First-principles data

Task: estimate the PBEsol result for La2Si2O7 in C2/m.
Answer: mean distance d_avg of the 6 nearest atoms from the La site 2.409 Å

Task: estimate the r2SCAN result for La4Ni8AgHgSb6 in I-42m.
Answer: N(E) within ~0.4 eV of EF 0.540 states/eV per atom

Q: What does PBEsol give for SrFeAl2 in Cmcm (remark: not the ground state)?
A: The volume per atom is 20.5 Å^3/atom.

Task: estimate the r2SCAN result for TaN in P-62m (+3.6% shear strain between [1-100] and [11-20]).
Answer: nearest-neighbor distance averaged over all atoms 2.079 Å, shortest N–neighbor distance in the first coordination shell 2.030 Å and maximum first-shell N–neighbour separation r_max 2.179 Å